Task: estimate the SOGGA result for a La$_{3}$Co(100) slab (Pnma, #62) (6.9 Å film).
Answer: vacuum work function 2.76 eV

Q: What does DFT (r2SCAN) give for a CrTiCN(110) slab (P4mm, #99) (10.4 Å film) (remark: doubtful)?
A: The vacuum work function is 3.81 eV.

Task: estimate the HISS result for a La$_{2}$CoSi(11$\bar{2}$0) slab (R3m, #160) (10.1 Å film).
Answer: vacuum work function 2.92 eV

Task: estimate the vdW-DF-cx result for a BaFe$_{2}$Se$_{4}$(101) slab (I4/m, #87) (8.6 Å film) (remark: not the ground state; doubtful).
Answer: vacuum work function 4.67 eV

Q: What does hybrid DFT (HSE06) give for a TiCu$_{2}$(10$\bar{1}$0) slab (P6$_{3}$/mmc, #194) (12.5 Å film)?
A: The vacuum work function is 3.74 eV.

Task: estimate the hybrid DFT (HSE06) result for Cl incorporated on the S sublattice (next to 2 Mo and 1 V) in a sheet of MoVS$_{4}$ (1 in 24) (remark: doubtful).
Answer: vacuum work function 5.95 eV

Q: What does hybrid DFT (HSE06) give for a CaLa$_{4}$N$_{4}$(001) slab (I4/m, #87) (10.5 Å film)?
A: The vacuum work function is 2.21 eV.

Q: What does hybrid DFT (HSE06) give for a TiRh$_{3}$(10$\bar{1}$1) slab (P6$_{3}$/mmc, #194) (9.5 Å film)?
A: The vacuum work function is 4.36 eV.